Computed values

PtSTe on WSSe by r2SCAN+rVV10 with HSE06 band edges (remark: this method failed a lab check: barrier for holes) → valence band step from PtSTe to WSSe -0.244 eV
Ge(110) [Fd-3m] deposited on Sb2S3(100) [Pnma] by r2SCAN+rVV10 → work of separation 0.717 J m-2, shortest nearest-neighbor distance across the interface 2.27 Å, interfacial dipole shift 0.418 eV
Ge8Te7Se (space group R3m) by r2SCAN+rVV10 → net magnetization 0.00 μ_B/atom
C2/m TaSb2(10-1) on Fm-3m Rb2O(100) by r2SCAN+rVV10 → shortest nearest-neighbor distance across the interface 3.56 Å, interfacial dipole shift 3.30 eV